Task: estimate the r²SCAN+rVV10 result for the reaction Si-O + HBr → Si-Br + H-O of one molecule with one Si-O bond in x = 1.75 composition of a-SiOₓ modeled by Si40O70 (for a representative 1.63 Å Si–O bond, attacked Si coordinated by 3 O and 1 Si, leaving O by 2 Si, Si–O–Si angle 147°) (remark: not checked against measurements; the glass is a bond-switching model).
Answer: energy of the molecular precursor state relative to the gas-phase molecule plus the empty glass 0.79 eV

Q: What does r²SCAN+rVV10 give for the reaction Si-O + HBr → Si-Br + H-O of one molecule with one Si-O bond in methylated silica glass (SiCOH) with three Si atoms per methyl group (simulation cell Si30C10O55H30) (at one 1.63 Å bond in a bridge with Si–O–Si angle 151°, chosen for an energetically low product, nearest neighbours 3 O and 1 C for the attacked Si and 2 Si for the leaving O) (remark: not checked against measurements; the glass is a bond-switching model)?
A: The energy of the molecular precursor state relative to the gas-phase molecule plus the empty glass is 0.06 eV.

Q: What does PBE0-D3(BJ) on r²SCAN+rVV10 geometries give for the reaction Te-O + H2O → Te-OH + H-O of one molecule with one Te-O bond in amorphous TeO2 (at one 2.11 Å bond picked for a low transition state, with the attacked Te bonded to 4 O, and the leaving O to 2 Te at an angle of 125° to the bond) (remark: not checked against measurements; a learned potential made the glass)?
A: The energy of the molecular precursor state relative to the gas-phase molecule plus the empty glass is -0.52 eV.

Q: What does r²SCAN+rVV10 give for the reaction Ti-O + CH3OH → Ti-OCH3 + H-O of one molecule with one Ti-O bond in TiO2 in the amorphous state (one typical bond, r = 1.95 Å, θ(Ti–O–Ti) = 107°/135° to it, nearest neighbors of attacked Ti: 6 O, of leaving O: 3 Ti) (remark: not checked against measurements; a learned potential made the glass; other bonds change too; the search is unsure in glasses with a metal)?
A: The energy of the molecular precursor state relative to the gas-phase molecule plus the empty glass is 2.76 eV.

Q: What does r²SCAN on r²SCAN+rVV10 geometries give for the reaction Si-H + HBr → Si-Br + H2 of one molecule with one Si-H bond in amorphous SiC:H with a hydrogen content of 42 at.% (simulation cell Si40C44H60) (local environment of one 1.49 Å bond selected for an energetically low transition state: target Si linked to 1 H and 3 C, outgoing H to 1 Si) (remark: not checked against measurements; the glass is a bond-switching model)?
A: The energy of the molecular precursor state relative to the gas-phase molecule plus the empty glass is 0.32 eV.

Q: What does r²SCAN+rVV10 give for the reaction B-O + HCl → B-Cl + H-O of one molecule with one B-O bond in borosilicate glass with four B to 15 Si (modelled as Si30B8O72) (at one 1.37 Å bond picked for a low transition state, with the attacked B bonded to 3 O, and the leaving O to 1 B and 1 Si at an angle of 130° to the bond) (remark: not checked against measurements; the glass is a bond-switching model)?
A: The energy of the molecular precursor state relative to the gas-phase molecule plus the empty glass is -0.46 eV.

Task: estimate the r²SCAN+rVV10 result for the reaction Si-O + HCl → Si-Cl + H-O of one molecule with one Si-O bond in HfSiO4 in the amorphous state (for cleavage of one typical Si–O bond of length 1.65 Å, Si center bound to 4 O, departing O bound to 1 Si and 2 Hf, angles at O of 125° and 137° to the bond) (remark: not checked against measurements; a learned potential made the glass; the search is unsure in glasses with a metal).
Answer: energy of the molecular precursor state relative to the gas-phase molecule plus the empty glass 0.98 eV

Task: estimate the rev-vdW-DF2 on r²SCAN+rVV10 geometries result for the reaction Si-CH3 + H2S → Si-SH + CH4 of one molecule with one Si-CH3 bond in OSG (SiCOH) with one methyl group per Si atom (modeled as Si22C22O33H66) (scission of a representative 1.85 Å bond, with 3 O and 1 C around the attacked silicon and 3 H and 1 Si around the leaving carbon, whose other bonds lie 110°, 111° and 112° from it) (remark: not checked against measurements; the glass is a bond-switching model).
Answer: energy of the molecular precursor state relative to the gas-phase molecule plus the empty glass -0.39 eV

Q: What does rev-vdW-DF2 on r²SCAN+rVV10 geometries give for the reaction Si-O + HBr → Si-Br + H-O of one molecule with one Si-O bond in B- and P-doped silica glass with B:P:Si = 3:2:14 (simulated as Si28B6P4O75) (at a typical Si–O–Si linkage of 141°, breaking bond 1.63 Å, target Si bonded to 4 O, leaving O to 2 Si) (remark: not checked against measurements; the glass is a bond-switching model)?
A: The energy of the molecular precursor state relative to the gas-phase molecule plus the empty glass is 0.00 eV.

Task: estimate the PBE0-D3(BJ) on r²SCAN+rVV10 geometries result for the reaction Hf-O + H2 → Hf-H + H-O of one molecule with one Hf-O bond in HfAl2O5 in the amorphous state (for one 1.93 Å Hf–O bond chosen for its low-energy transition state, attacked Hf coordinated by 7 O, leaving O by 2 Hf, Hf–O–Hf angle 150°) (remark: not checked against measurements; a learned potential made the glass; the search is unsure in glasses with a metal).
Answer: energy of the molecular precursor state relative to the gas-phase molecule plus the empty glass 0.49 eV

Q: What does r²SCAN+rVV10 give for the reaction Ge-S + H2 → Ge-H + H-S of one molecule with one Ge-S bond in GeS2 in the amorphous state (at a typical Ge–S–Ge linkage of 83°, breaking bond 2.26 Å, target Ge bonded to 4 S, leaving S to 2 Ge) (remark: not checked against measurements; a learned potential made the glass)?
A: The energy of the molecular precursor state relative to the gas-phase molecule plus the empty glass is -0.05 eV.

Q: What does PBE0-D3(BJ) on r²SCAN+rVV10 geometries give for the reaction Si-O + H2 → Si-H + H-O of one molecule with one Si-O bond in Zn2SiO4 in the amorphous state (one scissile bond of 1.65 Å chosen for a low-energy product, 4 O around the attacked Si, 1 Si and 2 Zn around the leaving O at 91° and 111° to the scissile bond) (remark: not checked against measurements; a learned potential made the glass; the search is unsure in glasses with a metal)?
A: The energy of the molecular precursor state relative to the gas-phase molecule plus the empty glass is 0.16 eV.

Q: What does r²SCAN+rVV10 give for the reaction Si-O + H2 → Si-H + H-O of one molecule with one Si-O bond in MgSiO3 in the amorphous state (one scissile bond of 1.62 Å chosen for a low-energy product, 4 O around the attacked Si, 1 Si and 2 Mg around the leaving O at 91° and 170° to the scissile bond) (remark: not checked against measurements; a learned potential made the glass; other bonds change too; the search is unsure in glasses with a metal)?
A: The energy of the molecular precursor state relative to the gas-phase molecule plus the empty glass is 0.58 eV.

Q: What does PBE0-D3(BJ) on r²SCAN+rVV10 geometries give for the reaction W-O + HBr → W-Br + H-O of one molecule with one W-O bond in WO3 in the amorphous state (at a typical W–O–W linkage of 108°, breaking bond 1.91 Å, target W bonded to 5 O, leaving O to 2 W) (remark: not checked against measurements; a learned potential made the glass; its cells are open ones, with large voids; the search is unsure in glasses with a metal)?
A: The energy of the molecular precursor state relative to the gas-phase molecule plus the empty glass is -0.49 eV.

Q: What does rev-vdW-DF2 on r²SCAN+rVV10 geometries give for the reaction Si-O + HCl → Si-Cl + H-O of one molecule with one Si-O bond in SiO2 (amorphous, low density) (at a typical Si–O–Si linkage of 123°, breaking bond 1.62 Å, target Si bonded to 4 O, leaving O to 2 Si) (remark: not checked against measurements; the glass is a bond-switching model)?
A: The energy of the molecular precursor state relative to the gas-phase molecule plus the empty glass is -0.33 eV.

Q: What does r²SCAN+rVV10 give for the reaction Si-H + H2 → Si-H + H2 of one molecule with one Si-H bond in silicon-rich hydrogenated amorphous silicon nitride (SiN:H) with 13% H (modelled as Si52N56H16) (at one 1.46 Å bond picked as typical, with the attacked Si bonded to 1 H, 2 N and 1 Si, and the leaving H to 1 Si) (remark: not checked against measurements; the glass is a bond-switching model)?
A: The energy of the molecular precursor state relative to the gas-phase molecule plus the empty glass is 0.05 eV.

Q: What does PBE0-D3(BJ) on r²SCAN+rVV10 geometries give for the reaction Ge-Se + HBr → Ge-Br + H-Se of one molecule with one Ge-Se bond in GeSe2 in the amorphous state (at one 2.51 Å bond picked as typical, with the attacked Ge bonded to 3 Se and 1 Ge, and the leaving Se to 3 Ge at angles of 105° and 111° to the bond) (remark: not checked against measurements; a learned potential made the glass)?
A: The energy of the molecular precursor state relative to the gas-phase molecule plus the empty glass is -0.58 eV.

Task: estimate the r²SCAN on r²SCAN+rVV10 geometries result for the reaction Mg-O + NH3 → Mg-NH2 + H-O of one molecule with one Mg-O bond in CaMgSi2O6 in the amorphous state (at one 2.01 Å bond picked for a low transition state, with the attacked Mg bonded to 4 O, and the leaving O to 1 Si, 2 Mg and 1 Ca at angles of 87°, 113° and 126° to the bond) (remark: not checked against measurements; a learned potential made the glass; other bonds change too; the search is unsure in glasses with a metal).
Answer: energy of the molecular precursor state relative to the gas-phase molecule plus the empty glass -0.23 eV

Q: What does PBE0-D3(BJ) on r²SCAN+rVV10 geometries give for the reaction Si-O + H2S → Si-SH + H-O of one molecule with one Si-O bond in porous OSG (SiCOH) with CH3/Si = 2/3 (Si27C18O45H54 cell) (for one 1.61 Å Si–O bond chosen for its low-energy transition state, attacked Si coordinated by 4 O, leaving O by 2 Si, Si–O–Si angle 146°) (remark: not checked against measurements; the glass is a bond-switching model)?
A: The energy of the molecular precursor state relative to the gas-phase molecule plus the empty glass is -0.42 eV.

Q: What does r²SCAN on r²SCAN+rVV10 geometries give for the reaction Sr-O + H2 → Sr-H + H-O of one molecule with one Sr-O bond in SrTiO3 in the amorphous state (at one typical 2.48 Å bond of the attacked SrO6 unit, leaving-group O attached to 1 Ti and 3 Sr, its other bonds at 99°, 110° and 149° to this one) (remark: not checked against measurements; a learned potential made the glass; other bonds change too; the search is unsure in glasses with a metal)?
A: The energy of the molecular precursor state relative to the gas-phase molecule plus the empty glass is 0.64 eV.

Q: What does r²SCAN+rVV10 give for the reaction Si-OH + HBr → Si-Br + H2O of one molecule with one Si-OH bond in a-SiO2 (1 OH per 6 Si, Si36O75H6 supercell) (single site chosen for a low-energy product: bond length 1.62 Å, Si under attack bound to 4 O, departing O bound to 1 H and 1 Si with a bond angle of 118°) (remark: not checked against measurements; the glass is a bond-switching model)?
A: The energy of the molecular precursor state relative to the gas-phase molecule plus the empty glass is -0.56 eV.

Task: estimate the PBE0-D3(BJ) on r²SCAN+rVV10 geometries result for the reaction Si-O + HBr → Si-Br + H-O of one molecule with one Si-O bond in fluorosilicate glass (SiOF) with 7% F (modelled as Si36F8O68) (at one 1.62 Å bond picked for a low transition state, with the attacked Si bonded to 1 F and 3 O, and the leaving O to 2 Si at an angle of 122° to the bond) (remark: not checked against measurements; the glass is a bond-switching model).
Answer: energy of the molecular precursor state relative to the gas-phase molecule plus the empty glass 0.04 eV

Q: What does rev-vdW-DF2 on r²SCAN+rVV10 geometries give for the reaction B-N + CH3OH → B-OCH3 + H-N of one molecule with one B-N bond in Si28B24N54C8H10 model of amorphous SiBCN with 8 at.% hydrogen (single 1.45 Å bond chosen for low ETS, 3 N around the attacked B, 1 H and 2 B around the leaving N, whose other bonds make 104° and 118° with this one) (remark: not checked against measurements; the glass is a bond-switching model; this glass's gap and easiest reactions may be those of defects)?
A: The energy of the molecular precursor state relative to the gas-phase molecule plus the empty glass is -0.74 eV.

Q: What does r²SCAN on r²SCAN+rVV10 geometries give for the reaction In-O + NH3 → In-NH2 + H-O of one molecule with one In-O bond in In2O3 in the amorphous state (one representative bond of length 2.15 Å between the attacked In (bound to 5 O) and the departing O (bound to 4 In, at 99°, 102° and 107° to the bond)) (remark: not checked against measurements; a learned potential made the glass; other bonds change too; the search is unsure in glasses with a metal)?
A: The energy of the molecular precursor state relative to the gas-phase molecule plus the empty glass is 2.71 eV.